Q: What does LAK on r2SCAN geometries give for an In atom (neighbours O at 2.04, 2.06, 2.20 and 2.25 Å; nearest metal In at 3.26 Å; 2.31 Å from the defect) with the most spin in its sphere at an O vacancy (charge +1; the missing O was bonded to 3 In; nearest metals In at 2.1 Å, In at 2.3 Å, In at 2.5 Å, Ga at 3.2 Å and Zn at 3.6 Å) in amorphous InGaZnO4 of low density (4.75 g/cm³) (remark: a learned potential made the glass; it may ionize in a larger cell; this form is never the stable one in HSE06)?
A: The integrated s spin density within the atom's PAW sphere is 0.047 electrons, the p-orbital spin population in the atom's PAW sphere is 0.005 electrons and the d spin density integrated over the atom's PAW sphere is 0.006 electrons.

Q: What does r2SCAN-D4//PBE0-D3(BJ) give for the gas-phase reaction BHF2 → BF2 + H (remark: not checked against measurements)?
A: The reaction enthalpy Δ<sub>r</sub>H at T = 298 K is 431.7 kJ mol⁻¹.

Task: estimate the DFT (PBEsol) result for Co on Ni's site in NiAl (space group Pm-3m) (remark: not checked against measurements; it's magnetic in only some functionals).
Answer: formation energy relative to the most stable Co site in the extreme Ni-rich limit, where a native defect has zero formation energy 0.00 eV, formation energy relative to the most stable Co site in the extreme Al-rich limit, where a native defect has zero formation energy 0.00 eV and defect formation energy relative to the lowest-energy Co site, with chemical potentials halfway between their extremes 0.00 eV

Q: What does r2SCAN+rVV10//rev-vdW-DF2 give for MeCpH adsorbed on Ir(111) (MeCpH: 1-methylcyclopentadiene) (remark: the same calculation in rev-vdW-DF2 missed its lab check)?
A: The ΔE<sub>ads</sub> (negative for stable adsorption) is -2.93 eV and the energy of formation from CH<sub>4</sub>(g) and H<sub>2</sub>(g) is 4.38 eV.

Q: What does r2SCAN + T-matrix and Boltzmann transport give for the Zr<sub>In</sub> defect in zinc blende InAs (defects of charge +1 at 1 × 10²⁰ cm⁻³, no scattering by free electrons or holes) (remark: this method missed its lab check on dopants that give free carriers; the defect's scattering is probably a little low; the host's gap nearly or wholly closes in this functional)?
A: The phonon thermal conductivity at 300 K with defect-induced force-constant changes but no mass difference is 15.7 W/(m·K).

Q: What does HSE06 hybrid DFT give for the Ni<sub>Ti</sub> defect in anatase TiO<sub>2</sub> (lowest-energy configuration for each charge state) (remark: not checked against measurements)?
A: The relaxation volume in charge state -2 with the Fermi level at the valence band maximum is 2.9 Å3 and the relaxation volume in charge state -2 with the Fermi level at the conduction band minimum is 3.4 Å3.

Q: What does r2SCAN+rVV10 give for a surface O atom (bonded to H, and to Ge of the adsorbate; accepting an H bond from O, donating an H bond to O; 0.6 Å above the adsorbate-free surface's top heavy atom) beside reacted GeH2 (turned into GeH3O (with OH from the slab, on Si)) on α-cristobalite SiO2(101) with 4.9 single silanols per nm² (coverage 0.61 per nm²) (remark: other products may be lower)?
A: The bond length d(O-H) is 0.97 Å, the surface–adsorbate O–Ge bond length is 1.82 Å, the H···O distance of the donated hydrogen bond is 1.91 Å and the d(H···A) of the H-bond accepted from O is 1.72 Å.

Q: What does HSE06 on r2SCAN geometries give for a Ga atom (bonded to 5 O; 3.15 Å from the defect) at interstitial H (charge -1; as a hydroxyl; nearest metals Ga at 2.3 Å, Zn at 2.5 Å, Zn at 2.5 Å, Zn at 2.5 Å and Ga at 2.6 Å) in non-crystalline In–Ga–Zn oxide with [In]:[Ga]:[Zn] = 4:2:3 (remark: such values missed their lab check; a learned potential made the glass; it may ionize in a larger cell; metals trap two of the electrons, and in HSE06 such forms are almost never as stable as charge +1)?
A: The C_Q (e²qQ/h) of ⁷¹Ga is 27.3 MHz.

Task: estimate the RPBE//rev-vdW-DF2 result for CH<sub>2</sub>CHCH<sub>2</sub>-covered Si-terminated NiSi<sub>2</sub>(111) (in-plane cell area 1.15 nm²) (remark: not checked against measurements; the surface itself rearranges).
Answer: ΔE<sub>f</sub> per adsorbate at 2.6 nm^-2 vs. CH<sub>4</sub>(g) and H<sub>2</sub>(g), mean 3.38 eV, ΔE<sub>f</sub> per adsorbate at 3.5 nm^-2 vs. CH<sub>4</sub>(g) and H<sub>2</sub>(g), mean 3.46 eV, ΔE<sub>f</sub> per adsorbate at 4.3 nm^-2 vs. CH<sub>4</sub>(g) and H<sub>2</sub>(g), mean 3.55 eV and ΔE<sub>f</sub> per adsorbate at 5.2 nm^-2 vs. CH<sub>4</sub>(g) and H<sub>2</sub>(g), mean 3.64 eV

Q: What does rev-vdW-DF2 on r2SCAN+rVV10 geometries give for the reaction Si-CH3 + HBr → Si-Br + CH4 of one molecule with one Si-CH3 bond in Si<sub>27</sub>C<sub>18</sub>O<sub>45</sub>H<sub>54</sub> model of organosilicate glass (SiCOH) with a methyl-to-silicon ratio of 2:3 (one bond chosen for product stability, 1.85 Å long, coordination 3 O + 1 C at the attacked Si and 3 H + 1 Si at the leaving C, angles to the bond at that C 111°, 111°, 111°) (remark: barely checked against measurements; the glass is a bond-switching model; probably about 0.2 eV too low, to judge by coupled cluster on molecules)?
A: The TS energy (relative to the isolated molecule and bare glass) is 1.49 eV and the activation barrier ΔE‡ referenced to the molecule's most stable precursor state at the bond is 1.57 eV.

Task: estimate the r2SCAN-D4/SMD//B3LYP-D4 result for Si(SiH<sub>3</sub>)<sub>2</sub>(OH)-SiH<sub>3</sub> + 2 HF (aqueous Si–Si cleavage, Si cluster model) (3 extra explicit H2O, [preassociated etchant] = 1 M, associative mechanism) (remark: this method missed its lab check).
Answer: Gibbs free energy barrier at 25 °C (largest rise from the reactants or any preceding minimum) 104.6 kJ mol⁻¹ and log₁₀(k<sub>TST</sub>/s⁻¹) per bond (25 °C, [preassociated etchant] = 1 M) -5.5

Task: estimate the scalar-relativistic MP2 result for the Li + Cl system (two neutral atoms in free space) (pair energy minus the sum of the isolated-atom energies, lowest state found) (remark: not checked against measurements).
Answer: energy relative to the separated atoms at R = 0.4 Å 306.4 eV, energy relative to the separated atoms at R = 0.45 Å 224.0 eV, energy relative to the separated atoms at R = 0.5 Å 166.4 eV, energy relative to the separated atoms at R = 0.6 Å 97.06 eV, energy relative to the separated atoms at R = 0.7 Å 61.35 eV and energy relative to the separated atoms at R = 0.8 Å 41.75 eV